Simulation summary

Ca2PtRhO6 (C2/m), (001) surface, ending in O over Rh, from the bulk band edges / DFT (r2SCAN) / IP 5.93 eV
orthorhombic Ba<sub>3</sub>AlO<sub>4</sub>F (Pnma), (100) surface plane, O termination above Ba, from the bulk band edges / DFT (r2SCAN) / IP 4.75 eV
tetragonal TiTaN<sub>2</sub> (P4/mmm), dilute Si solute / DFT (r2SCAN) (remark: it replaces Ta) / enthalpy of dissolution per solute atom at saturation 1.64 eV / change in volume on solute incorporation -5.7 Å³ per solute atom
cubic ZrAuIn (F-43m), point defect C<sub>In</sub>, in the growth regime where the defect forms most readily / r2SCAN with HSE06 band edges / formation energy with the Fermi level at midgap 5.86 eV
tetragonal LaRuSi<sub>3</sub> (I4mm), (101) surface plane, Si termination above Si and Ru / DFT (r2SCAN) / work function Φ 4.99 eV
orthorhombic Ba<sub>2</sub>HgS<sub>3</sub> (Pnma), (001) surface plane, Ba termination above S and, on the other side, Hg termination above S / r2SCAN+rVV10 / mean E<sub>surf</sub> 0.55 J m-2 / energy of filled surface states above the top of the valence band 0.15 eV / average isotropic surface stress (positive = tensile) 0.5 N/m
BiMnVO5 (P-1), neutral O vacancy, site 2i at 0.26 1.0 0.05, O-rich / r2SCAN+U / ΔE<sub>f</sub> 4.00 eV
SrCuV2O7 (Pnma), (100) surface, ending in O over O and V / DFT (r2SCAN) / site-projected magnetic moment of the outermost Cu atoms 0.65 Bohr magnetons